First-principles data

Crystal	Symmetry	Case	Theory	Remark	Result	expt.
Pb5Se3Te2	C2/m	at 1.5 GPa	PBEsol	doubtful: the gap is so narrow that the bands may be inverted	electron effective mass 0.11 m_e	-
Al3In4As4Sb3	R3m	-	PET-OMAD-S (machine-learned potential)	-	modulus of rigidity (Hill average) 23.26 GPa; aggregate Young's modulus Y (VRH) 60.60 GPa; c11 84.65 GPa; c12 33.68 GPa; c13 31.62 GPa; c33 98.36 GPa	-
Re3V4	R-3m	-	r2SCAN	-	V/N 13.7 A^3/atom	-
In2ZnNb3	P4/mmm	at 3 GPa	PBEsol	-	calculated band gap E_g 0.00 eV	-
Be2Sn2P3Sb	C2	-	vdW-DF2	-	softest optical mode frequency at q = 0 (negative if unstable) 85.68 cm^-1	-
wolframite-type TaGaO4	-	-1% biaxial strain in the (010) plane	PET-OMAD-S (machine-learned potential)	-	strain-induced change in total energy 2.339 meV atom⁻¹; mean in-plane stress σ_∥ (positive = tensile) -3.539 GPa	-
tetragonal TiCaO3 perovskite	-	+0.8% uniaxial strain along [100]	GW (G₀W₀@r2SCAN)	-	calculated band gap E_g 3.93 eV	unstrained TiCaO3 (perovskite, Pnma): band gap 3.49 eV (commercial sample)
Al12Ru3Fe	Amm2	-	SevenNet-0 (machine-learned potential)	-	V/N 16.6 A^3/atom	-